Computed values

At the r2SCAN level, Mg13GeO12 [P63/mmc] shows a polarization contrast in reflectance at 555 nm of 20 points.
At the r2SCAN level, Li2Ti3O6 [Fddd] shows a polarization contrast in reflectance at 555 nm of 1 points.
According to r2SCAN+rVV10, CaY6Bi2MgSe6 [No. 225] has a polarization contrast in reflectance at 555 nm of 0 points.
At the r2SCAN level, WO2F [No. 152] shows a polarization contrast in reflectance at 555 nm of 25 points.